surface-hydroxylated m-HfO2(-111) (2.3 OH_t and 2.3 OH_br per nm²), Hf atom (in C2H7HfNO; bonded to O and N, and to 3 O of the surface) of the adsorbed product of the step (O)2Hf(NMe2)2* + H2O → (O)2Hf(NMe2)(OH)* + HNMe2 (earlier: Hf(NMe2)4 binds at O-H and loses NMe2 as HNMe2, then the grafted group loses NMe2 as HNMe2 to another O-H), adsorbed at a surface density of 0.76 × 10¹⁴ per cm² by PBEsol ΔSCF on r2SCAN+rVV10 geometries (remark: its lab check passed, but had no case like this; the product may have lower forms; less sure for a transition metal in a compound) -> core-level Hf 4f7/2 binding-energy shift (relative to the substrate's own line) -0.34 eV
α-cristobalite SiO2(101) with 4.9 single silanols per nm², Hf atom (in a molecule with no bond to the surface; bonded to 4 N) of intact adsorbed Hf(NEt2)4, coverage 0.61 per nm² by HSE06 ΔSCF on r2SCAN+rVV10 geometries (remark: not checked against measurements; at best metastable, as a reacted form is lower; less sure for a transition metal in a compound) -> core-level Hf 4f7/2 binding-energy shift (relative to Hf bonded to 4 N in gaseous Hf(NEt2)4) 0.61 eV